optB88-vdW//rev-vdW-DF2 run on Mo(PF₂)_ads on molybdenum (110) (remark: the same calculation in rev-vdW-DF2 missed its lab check; some starts fell apart, so it may be short-lived) finished: formation energy ΔE_f with respect to solid molybdenum and gaseous HF, PH₃ and H₂ = -1.59 eV
optB88-vdW//rev-vdW-DF2 run on CH₃CHC(O)CHCCHCHCH_ads on ruthenium (0001) (remark: the same calculation in rev-vdW-DF2 missed its lab check) finished: formation energy relative to CH₄(g), H₂O(g) and H₂(g) = 6.10 eV
HISS run on N_O in low-density a-InGaZnO₄ (4.75 g/cm³), at an O site originally bonded to Ga at 1.83 Å, Ga at 1.85 Å, Zn at 1.90 Å, Fermi level at the conduction band minimum, against ½N2 and ½O2 (remark: a learned potential made the glass; not checked against measurements, and a related check on crystals missed; one site in one model) finished: energy of formation for charge state -1 = 4.31 eV